Compound	Space group	Functional	Remark	Highest Γ-point phonon frequency [cm-1]
KSrTaO4	#129	r²SCAN	without LO-TO splitting	800
Rb2Hf2O5	#12	r²SCAN	without LO-TO splitting	795
CsIO2F2	#29	r2SCAN+rVV10	without LO-TO splitting	849
K2TeI4	#123	r2SCAN+rVV10	without LO-TO splitting	150